InGaAlSb3 (No. 156) was studied in PET-MAD-S 1.6 (machine-learned potential), where its VRH shear modulus G equals 24.23 GPa, its modulus of elasticity (Hill average) equals 61.89 GPa, its elastic stiffness constant C11 equals 82.08 GPa, its elastic stiffness constant C12 equals 29.73 GPa, its elastic stiffness constant C13 equals 25.35 GPa and its elastic stiffness constant C33 equals 91.73 GPa.